Simulation summary

Measurements on SiC (4H, P63mc) find a hole mass of 1 m_e (300 K). a calculation of effective masses (r2SCAN on HSE06's structure, without spin-orbit coupling) predicts that SiC (space group Cmc21) has an energy of the lowest opposite-spin conduction state above the conduction band minimum of 0.00 eV, an energy separation to the next conduction band at the CBM of 0.09 eV, a minimum splitting between the top two valence bands near the VBM of 0.00 eV, an effective hole mass mh* along the direction of smallest mass of 0.93 m_e, a maximum eigenvalue of the hole effective-mass tensor of 1.97 m_e and an energy separation between the VBM and the opposite-spin valence band edge of 0.00 eV. a calculation of effective masses (r2SCAN on HSE06's structure, without spin-orbit coupling) predicts that ordered In0.25Ga0.75N (space group P-43m, #215) has an energy of the lowest opposite-spin conduction state above the conduction band minimum of 0.00 eV, an energy separation to the next conduction band at the CBM of 2.34 eV, a minimum splitting between the top two valence bands near the VBM of 0.00 eV, an effective hole mass mh* along the direction of smallest mass of 1.12 m_e, a maximum eigenvalue of the hole effective-mass tensor of 1.12 m_e and an energy separation between the VBM and the opposite-spin valence band edge of 0.00 eV. a calculation of effective masses (r2SCAN on HSE06's structure, without spin-orbit coupling) gives chalcopyrite BeSiN2 an energy of the lowest opposite-spin conduction state above the conduction band minimum of 0.00 eV, an energy separation to the next conduction band at the CBM of 2.78 eV, a minimum splitting between the top two valence bands near the VBM of 0.00 eV, an effective hole mass mh* along the direction of smallest mass of 1.09 m_e, a maximum eigenvalue of the hole effective-mass tensor of 1.11 m_e and an energy separation between the VBM and the opposite-spin valence band edge of 0.00 eV. a calculation of effective masses (r2SCAN on HSE06's structure, without spin-orbit coupling) predicts that BeGaSiN3 (space group P2_1, #4) has an energy of the lowest opposite-spin conduction state above the conduction band minimum of 0.00 eV, an energy separation to the next conduction band at the CBM of 0.93 eV, a minimum splitting between the top two valence bands near the VBM of 0.01 eV, an effective hole mass mh* along the direction of smallest mass of 1.08 m_e, a maximum eigenvalue of the hole effective-mass tensor of 2.47 m_e and an energy separation between the VBM and the opposite-spin valence band edge of 0.00 eV. a calculation of effective masses (r2SCAN on HSE06's structure, without spin-orbit coupling) gives Be2Si3CN4 (space group P-4m2, #115) an energy of the lowest opposite-spin conduction state above the conduction band minimum of 0.00 eV, an energy separation to the next conduction band at the CBM of 0.00 eV, a minimum splitting between the top two valence bands near the VBM of 0.00 eV, an effective hole mass mh* along the direction of smallest mass of 0.59 m_e, an energy separation between the VBM and the opposite-spin valence band edge of 0.00 eV and an energy separation to the next band at the valence band maximum of 0.99 eV. a calculation of effective masses (r2SCAN on HSE06's structure, without spin-orbit coupling) predicts that BaSm2O4 (space group Pnma, #62) has an energy of the lowest opposite-spin conduction state above the conduction band minimum of 0.00 eV, an energy separation to the next conduction band at the CBM of 0.67 eV, a minimum splitting between the top two valence bands near the VBM of 0.00 eV, an effective hole mass mh* along the direction of smallest mass of 3.92 m_e, a maximum eigenvalue of the hole effective-mass tensor of 4.44 m_e and an energy separation between the VBM and the opposite-spin valence band edge of 0.00 eV. r²SCAN gives KPbOF (space group F-43m, #216) an energy of the lowest opposite-spin conduction state above the conduction band minimum of 0.00 eV, an energy separation to the next conduction band at the CBM of 0.87 eV, a minimum splitting between the top two valence bands near the VBM of 0.00 eV, an effective hole mass mh* along the direction of smallest mass of 33.63 m_e, a maximum eigenvalue of the hole effective-mass tensor of 33.63 m_e and an energy separation between the VBM and the opposite-spin valence band edge of 0.00 eV. r²SCAN predicts that KPtAsS2 (space group P21) has an energy of the lowest opposite-spin conduction state above the conduction band minimum of 0.00 eV, an energy separation to the next conduction band at the CBM of 0.83 eV, a minimum splitting between the top two valence bands near the VBM of 0.00 eV, an effective hole mass mh* along the direction of smallest mass of 1.23 m_e, a maximum eigenvalue of the hole effective-mass tensor of 4.73 m_e and an energy separation between the VBM and the opposite-spin valence band edge of 0.00 eV. a calculation of effective masses (r2SCAN on HSE06's structure, without spin-orbit coupling) predicts that Mg3BeS4 (space group Pmn2_1, #31) has an energy of the lowest opposite-spin conduction state above the conduction band minimum of 0.00 eV, an energy separation to the next conduction band at the CBM of 0.71 eV, a minimum splitting between the top two valence bands near the VBM of 0.00 eV, an effective hole mass mh* along the direction of smallest mass of 0.79 m_e, a maximum eigenvalue of the hole effective-mass tensor of 2.61 m_e and an energy separation between the VBM and the opposite-spin valence band edge of 0.00 eV. a calculation of effective masses (r2SCAN on HSE06's structure, without spin-orbit coupling) predicts that LiGaAlO2N (space group Cmc21) has an energy of the lowest opposite-spin conduction state above the conduction band minimum of 0.00 eV, an energy separation to the next conduction band at the CBM of 2.83 eV, a minimum splitting between the top two valence bands near the VBM of 0.50 eV, an effective hole mass mh* along the direction of smallest mass of 0.37 m_e, an energy separation between the VBM and the opposite-spin valence band edge of 0.00 eV and an energy separation to the next band at the valence band maximum of 0.58 eV. a calculation of effective masses (r2SCAN on HSE06's structure, without spin-orbit coupling) gives Y2(CN2)3 (space group R-3c) an energy of the lowest opposite-spin conduction state above the conduction band minimum of 0.00 eV, an energy separation to the next conduction band at the CBM of 0.25 eV, a minimum splitting between the top two valence bands near the VBM of 0.00 eV, an effective hole mass mh* along the direction of smallest mass of 2.13 m_e, a maximum eigenvalue of the hole effective-mass tensor of 3.75 m_e and an energy separation between the VBM and the opposite-spin valence band edge of 0.00 eV. r²SCAN predicts that Li6CaTe4 (space group P42/nmc) has an energy of the lowest opposite-spin conduction state above the conduction band minimum of 0.00 eV, an energy separation to the next conduction band at the CBM of 0.04 eV, a minimum splitting between the top two valence bands near the VBM of 0.00 eV, an effective hole mass mh* along the direction of smallest mass of 1.52 m_e, a maximum eigenvalue of the hole effective-mass tensor of 2.08 m_e and an energy separation between the VBM and the opposite-spin valence band edge of 0.00 eV.